Crystal & Symmetry & Functional & Result \\
\hline
Ti5ZnIn4 & P4/mmm, No. 123 & r²SCAN & mean Bader atomic volume of titanium 13.6 Å3; mean Bader atomic volume of zinc 19.8 Å3; mean Bader atomic volume of indium 24.0 Å3 \\
NaLi2HgF8 & P2/m, No. 10 & r²SCAN & mean Bader atomic volume of sodium 8.3 Å3; mean Bader atomic volume of lithium 3.0 Å3; mean Bader atomic volume of mercury 13.9 Å3; mean Bader atomic volume of fluorine 15.2 Å3 \\
La4AgC & C2/c, No. 15 & r²SCAN & mean Bader atomic volume of lanthanum 29.4 Å3; mean Bader atomic volume of silver 36.8 Å3; mean Bader atomic volume of carbon 18.2 Å3 \\
Co2Zr3B2N3 & I4/mmm & r²SCAN & mean Bader atomic volume of cobalt 10.2 Å3; mean Bader atomic volume of zirconium 11.6 Å3; mean Bader atomic volume of boron 6.0 Å3; mean Bader atomic volume of nitrogen 12.9 Å3 \\
PtAu3Ga2 & Cmc21, No. 36 & r²SCAN & mean Bader atomic volume of platinum 19.6 Å3; mean Bader atomic volume of gold 19.4 Å3; mean Bader atomic volume of gallium 11.9 Å3 \\
MgZn3 & P63/mmc, No. 194 & r²SCAN & mean Bader atomic volume of magnesium 6.3 Å3; mean Bader atomic volume of zinc 19.4 Å3 \\
TmRhIn & P-62m, No. 189 & r²SCAN & mean Bader atomic volume of thulium 15.7 Å3; mean Bader atomic volume of rhodium 24.3 Å3; mean Bader atomic volume of indium 21.2 Å3 \\
C15H9NO3 & P21, No. 4 & r²SCAN+rVV10 & mean Bader atomic volume of carbon 11.0 Å3; mean Bader atomic volume of hydrogen 6.4 Å3; mean Bader atomic volume of oxygen 16.6 Å3; mean Bader atomic volume of nitrogen 6.6 Å3 \\
Ba2LaRuO6 & R-3, No. 148 & r²SCAN & mean Bader atomic volume of barium 23.5 Å3; mean Bader atomic volume of lanthanum 17.3 Å3; mean Bader atomic volume of ruthenium 9.7 Å3; mean Bader atomic volume of oxygen 13.8 Å3 \\
Ba2MnScTe5 & Cmc21 & r²SCAN+rVV10 & mean Bader atomic volume of barium 27.9 Å3; mean Bader atomic volume of manganese 15.7 Å3; mean Bader atomic volume of scandium 12.3 Å3; mean Bader atomic volume of tellurium 44.2 Å3 \\
SrCo2Ga2B & P4/mmm, No. 123 & r²SCAN & mean Bader atomic volume of strontium 17.5 Å3; mean Bader atomic volume of cobalt 13.1 Å3; mean Bader atomic volume of gallium 18.5 Å3; mean Bader atomic volume of boron 10.3 Å3 \\
YZr2Nb & P4/mmm, No. 123 & r²SCAN & mean Bader atomic volume of yttrium 20.9 Å3; mean Bader atomic volume of zirconium 24.7 Å3; mean Bader atomic volume of niobium 26.0 Å3 \\
Ca2Au3Ge2 & C2/m, No. 12 & r²SCAN & mean Bader atomic volume of calcium 13.7 Å3; mean Bader atomic volume of gold 24.8 Å3; mean Bader atomic volume of germanium 21.7 Å3 \\
ZrCu4Zn4 & I4/mmm, No. 139 & r²SCAN & mean Bader atomic volume of zirconium 13.6 Å3; mean Bader atomic volume of copper 14.2 Å3; mean Bader atomic volume of zinc 13.8 Å3 \\
PuBr3Cl & Imma, No. 74 & r²SCAN+rVV10 & mean Bader atomic volume of plutonium 19.2 Å3; mean Bader atomic volume of bromine 38.1 Å3; mean Bader atomic volume of chlorine 31.7 Å3 \\
HfV6Ge6 & P6/mmm, No. 191 & r²SCAN & mean Bader atomic volume of hafnium 14.6 Å3; mean Bader atomic volume of vanadium 10.9 Å3; mean Bader atomic volume of germanium 18.7 Å3 \\
Ca3PdN & Pmma & r²SCAN & mean Bader atomic volume of calcium 15.9 Å3; mean Bader atomic volume of palladium 40.6 Å3; mean Bader atomic volume of nitrogen 21.1 Å3 \\
Ba5SrAu5 & C2/m, No. 12 & r²SCAN & mean Bader atomic volume of barium 36.5 Å3; mean Bader atomic volume of strontium 21.6 Å3; mean Bader atomic volume of gold 45.5 Å3 \\
C28H30MnN4O8 & P-1 & r²SCAN+rVV10 & mean Bader atomic volume of nitrogen 15.1 Å3; mean Bader atomic volume of hydrogen 5.4 Å3; mean Bader atomic volume of manganese 10.0 Å3; mean Bader atomic volume of carbon 9.8 Å3; mean Bader atomic volume of oxygen 17.1 Å3 \\
ScCoB2 & Pnma, No. 62 & r²SCAN & mean Bader atomic volume of scandium 9.6 Å3; mean Bader atomic volume of cobalt 12.0 Å3; mean Bader atomic volume of boron 9.2 Å3 \\
RbAgTe & Pmma & r²SCAN+rVV10 & mean Bader atomic volume of rubidium 29.6 Å3; mean Bader atomic volume of silver 29.9 Å3; mean Bader atomic volume of tellurium 48.9 Å3 \\
Sc5MgP6 & C2/m, No. 12 & r²SCAN & mean Bader atomic volume of scandium 10.5 Å3; mean Bader atomic volume of magnesium 5.8 Å3; mean Bader atomic volume of phosphorus 28.1 Å3 \\
Sr2Pt6SbAs & Pmmn, No. 59 & r²SCAN & mean Bader atomic volume of strontium 18.0 Å3; mean Bader atomic volume of platinum 23.1 Å3; mean Bader atomic volume of antimony 20.9 Å3; mean Bader atomic volume of arsenic 16.9 Å3 \\
ZrTiSe3 & C2/m, No. 12 & r²SCAN & mean Bader atomic volume of zirconium 13.8 Å3; mean Bader atomic volume of titanium 10.8 Å3; mean Bader atomic volume of selenium 29.0 Å3 \\
C15H18N2O4 & P-1, No. 2 & r²SCAN+rVV10 & mean Bader atomic volume of carbon 9.1 Å3; mean Bader atomic volume of hydrogen 6.4 Å3; mean Bader atomic volume of oxygen 13.4 Å3; mean Bader atomic volume of nitrogen 15.3 Å3 \\
Y2Mg3Ag9 & C222, No. 21 & r²SCAN & mean Bader atomic volume of yttrium 16.9 Å3; mean Bader atomic volume of magnesium 6.5 Å3; mean Bader atomic volume of silver 24.5 Å3 \\
alpha-MoCl3 & C2/m & r²SCAN+U+rVV10 & mean Bader atomic volume of molybdenum 13.9 Å3; mean Bader atomic volume of chlorine 27.8 Å3 \\
Y2Cu2Ga3 & C2/m & r²SCAN & mean Bader atomic volume of yttrium 16.1 Å3; mean Bader atomic volume of copper 18.1 Å3; mean Bader atomic volume of gallium 19.4 Å3 \\
Y3PtSe2 & Fddd, No. 70 & r²SCAN & mean Bader atomic volume of yttrium 15.7 Å3; mean Bader atomic volume of platinum 35.5 Å3; mean Bader atomic volume of selenium 32.6 Å3 \\
Ag4Zn4Al & I4/mmm, No. 139 & r²SCAN & mean Bader atomic volume of silver 18.3 Å3; mean Bader atomic volume of zinc 14.0 Å3; mean Bader atomic volume of aluminum 10.5 Å3 \\
BaCu3GaS4 & P3221, No. 154 & r²SCAN & mean Bader atomic volume of barium 25.3 Å3; mean Bader atomic volume of copper 13.8 Å3; mean Bader atomic volume of gallium 12.6 Å3; mean Bader atomic volume of sulfur 24.8 Å3 \\
potassium nitrate phase IV & Pnma, No. 62 & r²SCAN & mean Bader atomic volume of potassium 18.7 Å3; mean Bader atomic volume of nitrogen 5.7 Å3; mean Bader atomic volume of oxygen 15.2 Å3 \\